Calculated properties

| compound | method | remark | reaction energy at infinite separation of the adsorbed species [eV] |
|---|---|---|---|
| MoBr* + H* → Mo* + HBr* on Mo(110) | optB88-vdW//rev-vdW-DF2 | this method puts whole depositions too far uphill | 2.27 |
| the reaction CHNH2* → CHNH* + H* on Ru(10-11) | r²SCAN+rVV10//rev-vdW-DF2 | not checked against measurements | -0.85 |